First-principles data

Within hybrid DFT (HSE06), Sr2Cd2In6O12Te in Fmm2 (remark: doubtful: it includes the strain energy of another functional's geometry) is found to have a Sr4In6O12Te–Cd4In6O12Te mixing energy (I-43m endmembers as reference) of 1.161 meV per atom. SrCd3In6O12Te in R3m was studied in r²SCAN+D3(BJ)-ATM (remark: doubtful: it includes the strain energy of another functional's geometry), where its Sr4In6O12Te–Cd4In6O12Te mixing energy (I-43m endmembers as reference) equals 1.478 meV per atom.